Computed values

Within HSE, SrCdB2O5 in P21/c is found to have a calculated E_gap of 4.8 eV.

Ba2LaO3 (barium lanthanum oxide) in No. 71 was studied in r²SCAN+rVV10, where its volume per atom equals 19 Å³/atom.

Within r²SCAN, TiTa6V12WS38 in No. 147 is found to have a bulk modulus B of 39 GPa.

Measurements on In2O3 (phase not stated) find a Young's modulus of 160.03 GPa (film, 298 K, crystallised by plasma bombardment at -800 V bias, on glass, 30 nm indentation depth, nanoindentation). indium oxide in No. 148 was studied in r²SCAN, where its elastic shear modulus equals 62 GPa and its E-modulus equals 165 GPa.

H in an interstitial position (H(i)) in HgBe7Te8 (mercury beryllium telluride) in No. 111 was studied in r²SCAN, against HSE06's band edges, where its donor transition level below the conduction band minimum equals 1.47 eV, its energy of the defect's acceptor level (E_VBM = 0) equals 0.74 eV, its ionisation energy of the defect's deepest level with respect to the closer band edge equals 0.74 eV and its E_f(H_i⁺, EF = E_VBM) equals 1.35 eV.

TiSiAs in No. 129 was studied in GGA-PBEsol, where its magnetization M equals 0.0 μB/atom.

VNiB3 (vanadium nickel boride) in No. 63 was studied in GGA-PBEsol, where its mass per unit volume equals 6.09 g/cc, its energy above the convex hull of competing phases equals -2 meV/atom and its density of states at the Fermi energy equals 0.56 per eV per atom.

Ti9V9Zn17Ga37 intermetallic in No. 71 was studied in r²SCAN, where its formation energy from the elements equals -0.3 eV/atom.